DFT results

When Ti4TaV (C2/m) is calculated with r²SCAN, the magnetic moment per atom is 0.00 μB per atom.